Computed values

orthorhombic ZrCo$_6$Ge$_6$ (Immm, no. 71) by HSE06 hybrid DFT => density of states within about 0.4 eV of the Fermi level 0.338 states/eV per atom
Ba6IrPt2 (R-3), Co substituting for Ir, 1 in 4 by DFT-LDA (remark: doubtful: it includes the strain energy of another functional's geometry) => substitution energy 1.7 eV
cubic BaW$_4$O$_{12}$ (Im$\bar{3}$m, no. 229) by HSE06 hybrid DFT => density of states within about 0.4 eV of the Fermi level 0.142 states/eV per atom
GdInO3 (P63cm), Mn substituting for In, 1 in 6 by PBEsol+SOC => calculated widest gap near the Fermi level 0.941 eV, calculated gap between filled and empty levels 0.941 eV